DFT results

formula & symmetry & system & method & remark & result \\
\hline
In$_{4}$IrBa & Pmma & electrons & HSE06 + SOC & - & thermopower at 600 K for a doping level of 1e+18 cm⁻³ 10 μV K⁻¹; thermopower at 600 K for a doping level of 1e+19 cm⁻³ 10 μV K⁻¹; thermopower at 600 K for a doping level of 1e+20 cm⁻³ 10 μV K⁻¹; thermopower at 600 K for a doping level of 1e+21 cm⁻³ 10 μV K⁻¹ \\
InAgSeS & Cc & holes & r2SCAN + SOC & The undoped crystal's own electrons and holes change the coefficient by 10 μV/K or more up to 10¹⁹ per cm³ at 900 K, and the second set's often at heavier doping and lower temperature too. Those values, of which some even have their sign reversed, hang on the gap, and on giving electrons and holes the same relaxation time. r2SCAN usually makes a gap too narrow. HSE06 gives these bands a gap of 1.22 eV & thermopower at 600 K for a doping level of 1e+18 cm⁻³ 616 μV K⁻¹; thermopower at 600 K for a doping level of 1e+19 cm⁻³ 430 μV K⁻¹; thermopower at 600 K for a doping level of 1e+20 cm⁻³ 251 μV K⁻¹; thermopower at 600 K for a doping level of 1e+21 cm⁻³ 119 μV K⁻¹ \\
Ca$_{3}$GeN$_{3}$ & R$\bar{3}$ & holes & r2SCAN + SOC & The undoped crystal's own electrons and holes change the coefficient by 10 μV/K or more up to 10¹⁸ per cm³ at 600 K and up to 10¹⁹ at 900 K, and the second set's often at heavier doping and lower temperature too. Those values, of which some even have their sign reversed, hang on the gap, and on giving electrons and holes the same relaxation time. r2SCAN usually makes a gap too narrow. HSE06 gives these bands a gap of 1.26 eV & thermopower at 600 K for a doping level of 1e+18 cm⁻³ 697 μV K⁻¹; thermopower at 600 K for a doping level of 1e+19 cm⁻³ 519 μV K⁻¹; thermopower at 600 K for a doping level of 1e+20 cm⁻³ 322 μV K⁻¹; thermopower at 600 K for a doping level of 1e+21 cm⁻³ 134 μV K⁻¹ \\
Ga2Te3 & Cc & electrons & HSE06 + SOC & - & thermopower at 600 K for a doping level of 1e+18 cm⁻³ -582 μV K⁻¹; thermopower at 600 K for a doping level of 1e+19 cm⁻³ -386 μV K⁻¹; thermopower at 600 K for a doping level of 1e+20 cm⁻³ -209 μV K⁻¹; thermopower at 600 K for a doping level of 1e+21 cm⁻³ -89 μV K⁻¹ \\
ThBaBr$_{6}$ & Pmma & electrons & HSE06 + SOC & - & thermopower at 600 K for a doping level of 1e+18 cm⁻³ -668 μV K⁻¹; thermopower at 600 K for a doping level of 1e+19 cm⁻³ -470 μV K⁻¹; thermopower at 600 K for a doping level of 1e+20 cm⁻³ -274 μV K⁻¹; thermopower at 600 K for a doping level of 1e+21 cm⁻³ -97 μV K⁻¹ \\
cubic antiperovskite Ca$_{3}$SiO & - & electrons & r2SCAN + SOC & The undoped crystal's own electrons and holes change the coefficient by 10 μV/K or more up to 10¹⁸ per cm³ at 300 K, up to 10¹⁹ at 600 K and up to 10¹⁹ at 900 K, and the second set's often at heavier doping and lower temperature too. Those values, of which some even have their sign reversed, hang on the gap, and on giving electrons and holes the same relaxation time. r2SCAN usually makes a gap too narrow. HSE06 gives these bands a gap of 0.46 eV & thermopower at 600 K for a doping level of 1e+18 cm⁻³ -33 μV K⁻¹; thermopower at 600 K for a doping level of 1e+19 cm⁻³ -197 μV K⁻¹; thermopower at 600 K for a doping level of 1e+20 cm⁻³ -101 μV K⁻¹ \\
DyIr3B2 & P6/mmm & holes & r2SCAN + SOC & The undoped crystal's own electrons and holes change the coefficient by 10 μV/K or more up to 10²¹ per cm³ at 300 K, up to 10²¹ at 600 K and up to 10²¹ at 900 K, and the second set's often at heavier doping and lower temperature too. Those values, of which some even have their sign reversed, hang on the overlap, and on giving electrons and holes the same relaxation time. r2SCAN can close a real gap. In the DFT code and without spin-orbit coupling, HSE06 gives these bands no gap & thermopower at 600 K for a doping level of 1e+18 cm⁻³ -21 μV K⁻¹; thermopower at 600 K for a doping level of 1e+19 cm⁻³ -21 μV K⁻¹; thermopower at 600 K for a doping level of 1e+20 cm⁻³ -21 μV K⁻¹; thermopower at 600 K for a doping level of 1e+21 cm⁻³ -20 μV K⁻¹ \\
Zn$_{4}$KP$_{3}$ & R$\bar{3}$m & electrons & r2SCAN + SOC & The undoped crystal's own electrons and holes change the coefficient by 10 μV/K or more up to 10¹⁸ per cm³ at 600 K and up to 10¹⁹ at 900 K, and the second set's often at heavier doping and lower temperature too. Those values hang on the gap, and on giving electrons and holes the same relaxation time. r2SCAN usually makes a gap too narrow. HSE06 gives these bands a gap of 1.17 eV & thermopower at 600 K for a doping level of 1e+18 cm⁻³ -644 μV K⁻¹; thermopower at 600 K for a doping level of 1e+19 cm⁻³ -460 μV K⁻¹; thermopower at 600 K for a doping level of 1e+20 cm⁻³ -262 μV K⁻¹; thermopower at 600 K for a doping level of 1e+21 cm⁻³ -73 μV K⁻¹ \\
Mo$_{2}$Ho$_{2}$C$_{3}$ & C2/m & holes & r2SCAN + SOC & The undoped crystal's own electrons and holes change the coefficient by 10 μV/K or more up to 10²¹ per cm³ at 300 K, up to 10²¹ at 600 K and up to 10²¹ at 900 K, and the second set's often at heavier doping and lower temperature too. Those values, of which some even have their sign reversed, hang on the overlap, and on giving electrons and holes the same relaxation time. r2SCAN can close a real gap & thermopower at 600 K for a doping level of 1e+18 cm⁻³ -15 μV K⁻¹; thermopower at 600 K for a doping level of 1e+19 cm⁻³ -15 μV K⁻¹; thermopower at 600 K for a doping level of 1e+20 cm⁻³ -14 μV K⁻¹; thermopower at 600 K for a doping level of 1e+21 cm⁻³ -7 μV K⁻¹ \\
Sc$_{2}$Ag$_{2}$Sr$_{3}$O$_{5}$S$_{2}$ & I4/mmm & electrons & HSE06 + SOC & - & thermopower at 600 K for a doping level of 1e+18 cm⁻³ -501 μV K⁻¹; thermopower at 600 K for a doping level of 1e+19 cm⁻³ -306 μV K⁻¹; thermopower at 600 K for a doping level of 1e+20 cm⁻³ -129 μV K⁻¹ \\
TaRhCa$_{2}$O$_{6}$ & P2$_{1}$/c & electrons & HSE06 + SOC & - & thermopower at 600 K for a doping level of 1e+18 cm⁻³ -700 μV K⁻¹; thermopower at 600 K for a doping level of 1e+19 cm⁻³ -502 μV K⁻¹; thermopower at 600 K for a doping level of 1e+20 cm⁻³ -308 μV K⁻¹; thermopower at 600 K for a doping level of 1e+21 cm⁻³ -124 μV K⁻¹ \\
PdNa$_{2}$H$_{4}$ & I4/mmm & electrons & HSE06 + SOC & - & thermopower at 600 K for a doping level of 1e+18 cm⁻³ -579 μV K⁻¹; thermopower at 600 K for a doping level of 1e+19 cm⁻³ -382 μV K⁻¹; thermopower at 600 K for a doping level of 1e+20 cm⁻³ -196 μV K⁻¹; thermopower at 600 K for a doping level of 1e+21 cm⁻³ -60 μV K⁻¹ \\
B6C & R-3m & electrons & r2SCAN + SOC & The undoped crystal's own electrons and holes change the coefficient by 10 μV/K or more up to 10²⁰ per cm³ at 300 K, up to 10²⁰ at 600 K and up to 10²¹ at 900 K, and the second set's often at heavier doping and lower temperature too. Those values, of which some even have their sign reversed, hang on the overlap, and on giving electrons and holes the same relaxation time. r2SCAN can close a real gap & thermopower at 600 K for a doping level of 1e+18 cm⁻³ 45 μV K⁻¹; thermopower at 600 K for a doping level of 1e+19 cm⁻³ 44 μV K⁻¹; thermopower at 600 K for a doping level of 1e+20 cm⁻³ 38 μV K⁻¹; thermopower at 600 K for a doping level of 1e+21 cm⁻³ -26 μV K⁻¹ \\
Hg3S2F2 & I213 & electrons & HSE06 + SOC & - & thermopower at 600 K for a doping level of 1e+18 cm⁻³ -447 μV K⁻¹; thermopower at 600 K for a doping level of 1e+19 cm⁻³ -253 μV K⁻¹; thermopower at 600 K for a doping level of 1e+20 cm⁻³ -93 μV K⁻¹ \\
tetragonal KSbF$_{6}$ & P4$_{2}$/mcm & electrons & r2SCAN + SOC & - & thermopower at 600 K for a doping level of 1e+18 cm⁻³ -571 μV K⁻¹; thermopower at 600 K for a doping level of 1e+19 cm⁻³ -374 μV K⁻¹; thermopower at 600 K for a doping level of 1e+20 cm⁻³ -187 μV K⁻¹; thermopower at 600 K for a doping level of 1e+21 cm⁻³ -52 μV K⁻¹ \\
BaAs$_{2}$F$_{12}$ & P1 & holes & HSE06 + SOC & The holes are so heavy that they may hop rather than move in bands, which the calculation assumes & thermopower at 600 K for a doping level of 1e+18 cm⁻³ 865 μV K⁻¹; thermopower at 600 K for a doping level of 1e+19 cm⁻³ 667 μV K⁻¹; thermopower at 600 K for a doping level of 1e+20 cm⁻³ 469 μV K⁻¹; thermopower at 600 K for a doping level of 1e+21 cm⁻³ 269 μV K⁻¹ \\
alpha-CaAlF5 & C2/c & holes & r2SCAN + SOC & The holes are so heavy that they may hop rather than move in bands, which the calculation assumes & thermopower at 600 K for a doping level of 1e+18 cm⁻³ 847 μV K⁻¹; thermopower at 600 K for a doping level of 1e+19 cm⁻³ 649 μV K⁻¹; thermopower at 600 K for a doping level of 1e+20 cm⁻³ 451 μV K⁻¹; thermopower at 600 K for a doping level of 1e+21 cm⁻³ 254 μV K⁻¹ \\
NbGa3 & I4/mmm & electrons & r2SCAN + SOC & The undoped crystal's own electrons and holes change the coefficient by 10 μV/K or more up to 10²¹ per cm³ at 300 K, up to 10²¹ at 600 K and up to 10²¹ at 900 K, and the second set's often at heavier doping and lower temperature too. Those values, of which some even have their sign reversed, hang on the overlap, and on giving electrons and holes the same relaxation time. HSE06 gives these bands no gap & thermopower at 600 K for a doping level of 1e+18 cm⁻³ 3 μV K⁻¹; thermopower at 600 K for a doping level of 1e+19 cm⁻³ 2 μV K⁻¹; thermopower at 600 K for a doping level of 1e+20 cm⁻³ 1 μV K⁻¹; thermopower at 600 K for a doping level of 1e+21 cm⁻³ -8 μV K⁻¹ \\
Zr$_{4}$MgO$_{9}$ & C2/m & electrons & r2SCAN + SOC & - & thermopower at 600 K for a doping level of 1e+18 cm⁻³ -654 μV K⁻¹; thermopower at 600 K for a doping level of 1e+19 cm⁻³ -456 μV K⁻¹; thermopower at 600 K for a doping level of 1e+20 cm⁻³ -259 μV K⁻¹; thermopower at 600 K for a doping level of 1e+21 cm⁻³ -74 μV K⁻¹ \\
MgGa2SiN4 & I-42m & holes & HSE06 + SOC & - & thermopower at 600 K for a doping level of 1e+18 cm⁻³ 762 μV K⁻¹; thermopower at 600 K for a doping level of 1e+19 cm⁻³ 565 μV K⁻¹; thermopower at 600 K for a doping level of 1e+20 cm⁻³ 373 μV K⁻¹; thermopower at 600 K for a doping level of 1e+21 cm⁻³ 213 μV K⁻¹ \\
DySBr & Pmmn & holes & r2SCAN + SOC & - & thermopower at 600 K for a doping level of 1e+18 cm⁻³ 595 μV K⁻¹; thermopower at 600 K for a doping level of 1e+19 cm⁻³ 398 μV K⁻¹; thermopower at 600 K for a doping level of 1e+20 cm⁻³ 210 μV K⁻¹; thermopower at 600 K for a doping level of 1e+21 cm⁻³ 94 μV K⁻¹ \\
BaZr$_{4}$P$_{6}$O$_{24}$ & R$\bar{3}$ & electrons & r2SCAN + SOC & The electrons are so heavy that they may hop rather than move in bands, which the calculation assumes & thermopower at 600 K for a doping level of 1e+18 cm⁻³ -757 μV K⁻¹; thermopower at 600 K for a doping level of 1e+19 cm⁻³ -558 μV K⁻¹; thermopower at 600 K for a doping level of 1e+20 cm⁻³ -360 μV K⁻¹; thermopower at 600 K for a doping level of 1e+21 cm⁻³ -164 μV K⁻¹ \\
orthorhombic Ag$_{2}$Se & - & holes & r2SCAN + SOC & The undoped crystal's own electrons and holes change the coefficient by 10 μV/K or more up to 10²⁰ per cm³ at 300 K, up to 10²⁰ at 600 K and up to 10²¹ at 900 K, and the second set's often at heavier doping and lower temperature too. Those values, of which some even have their sign reversed, hang on the overlap, and on giving electrons and holes the same relaxation time. r2SCAN can close a real gap. HSE06 gives these bands no gap & thermopower at 600 K for a doping level of 1e+18 cm⁻³ -34 μV K⁻¹; thermopower at 600 K for a doping level of 1e+19 cm⁻³ -25 μV K⁻¹; thermopower at 600 K for a doping level of 1e+20 cm⁻³ 70 μV K⁻¹; thermopower at 600 K for a doping level of 1e+21 cm⁻³ 122 μV K⁻¹ \\
Ir$_{4}$LaB$_{4}$ & P4$_{2}$/n & holes & r2SCAN + SOC & The undoped crystal's own electrons and holes change the coefficient by 10 μV/K or more up to 10²¹ per cm³ at 300 K, up to 10²¹ at 600 K and up to 10²¹ at 900 K, and the second set's often at heavier doping and lower temperature too. Those values, of which some even have their sign reversed, hang on the overlap, and on giving electrons and holes the same relaxation time. r2SCAN can close a real gap. HSE06 gives these bands no gap & thermopower at 600 K for a doping level of 1e+18 cm⁻³ 8 μV K⁻¹; thermopower at 600 K for a doping level of 1e+19 cm⁻³ 8 μV K⁻¹; thermopower at 600 K for a doping level of 1e+20 cm⁻³ 8 μV K⁻¹; thermopower at 600 K for a doping level of 1e+21 cm⁻³ 8 μV K⁻¹ \\
BiAsTe$_{3}$ & P2$_{1}$/m & holes & HSE06 + SOC & - & thermopower at 600 K for a doping level of 1e+18 cm⁻³ -21 μV K⁻¹; thermopower at 600 K for a doping level of 1e+19 cm⁻³ 349 μV K⁻¹; thermopower at 600 K for a doping level of 1e+20 cm⁻³ 276 μV K⁻¹; thermopower at 600 K for a doping level of 1e+21 cm⁻³ 101 μV K⁻¹ \\
GaSi$_{3}$C$_{3}$N & Pm & holes & HSE06 + SOC & - & thermopower at 600 K for a doping level of 1e+18 cm⁻³ 610 μV K⁻¹; thermopower at 600 K for a doping level of 1e+19 cm⁻³ 413 μV K⁻¹; thermopower at 600 K for a doping level of 1e+20 cm⁻³ 231 μV K⁻¹; thermopower at 600 K for a doping level of 1e+21 cm⁻³ 105 μV K⁻¹ \\
beta-VAgO$_{3}$ & Cm & holes & r2SCAN + SOC & The holes are so heavy that they may hop rather than move in bands, which the calculation assumes & thermopower at 600 K for a doping level of 1e+18 cm⁻³ 795 μV K⁻¹; thermopower at 600 K for a doping level of 1e+19 cm⁻³ 597 μV K⁻¹; thermopower at 600 K for a doping level of 1e+20 cm⁻³ 398 μV K⁻¹; thermopower at 600 K for a doping level of 1e+21 cm⁻³ 196 μV K⁻¹ \\
Ruddlesden-Popper ZrSr$_{2}$O$_{4}$ & I4/mmm & electrons & HSE06 + SOC & - & thermopower at 600 K for a doping level of 1e+18 cm⁻³ -582 μV K⁻¹; thermopower at 600 K for a doping level of 1e+19 cm⁻³ -384 μV K⁻¹; thermopower at 600 K for a doping level of 1e+20 cm⁻³ -188 μV K⁻¹; thermopower at 600 K for a doping level of 1e+21 cm⁻³ -35 μV K⁻¹ \\
In8As7P & F-43m & electrons & r2SCAN + SOC & The undoped crystal's own electrons and holes change the coefficient by 10 μV/K or more up to 10¹⁸ per cm³ at 600 K and up to 10¹⁸ at 900 K, and the second set's often at heavier doping and lower temperature too. Those values hang on the gap, and on giving electrons and holes the same relaxation time. r2SCAN usually makes a gap too narrow. HSE06 gives these bands a gap of 0.47 eV & thermopower at 600 K for a doping level of 1e+18 cm⁻³ -127 μV K⁻¹; thermopower at 600 K for a doping level of 1e+19 cm⁻³ -65 μV K⁻¹ \\
SnCa$_{2}$O$_{2}$S$_{2}$ & C2/m & electrons & HSE06 + SOC & - & thermopower at 600 K for a doping level of 1e+18 cm⁻³ -697 μV K⁻¹; thermopower at 600 K for a doping level of 1e+19 cm⁻³ -499 μV K⁻¹; thermopower at 600 K for a doping level of 1e+20 cm⁻³ -302 μV K⁻¹; thermopower at 600 K for a doping level of 1e+21 cm⁻³ -115 μV K⁻¹ \\
CdHg$_{2}$TeSe$_{2}$ & Cmc2$_{1}$ & electrons & r2SCAN + SOC & The undoped crystal's own electrons and holes change the coefficient by 10 μV/K or more up to 10¹⁸ per cm³ at 300 K, up to 10¹⁸ at 600 K and up to 10¹⁹ at 900 K, and the second set's often at heavier doping and lower temperature too. Those values hang on the gap, and on giving electrons and holes the same relaxation time. r2SCAN usually makes a gap too narrow. HSE06 gives these bands a gap of 0.29 eV & thermopower at 600 K for a doping level of 1e+18 cm⁻³ -88 μV K⁻¹; thermopower at 600 K for a doping level of 1e+19 cm⁻³ -78 μV K⁻¹ \\
ZnAu2O4 & I41/a & electrons & r2SCAN + SOC & The undoped crystal's own electrons and holes change the coefficient by 10 μV/K or more up to 10¹⁸ per cm³ at 900 K, and the second set's often at heavier doping and lower temperature too. Those values hang on the gap, and on giving electrons and holes the same relaxation time. r2SCAN usually makes a gap too narrow. HSE06 gives these bands a gap of 2.74 eV & thermopower at 600 K for a doping level of 1e+18 cm⁻³ -786 μV K⁻¹; thermopower at 600 K for a doping level of 1e+19 cm⁻³ -588 μV K⁻¹; thermopower at 600 K for a doping level of 1e+20 cm⁻³ -390 μV K⁻¹; thermopower at 600 K for a doping level of 1e+21 cm⁻³ -194 μV K⁻¹ \\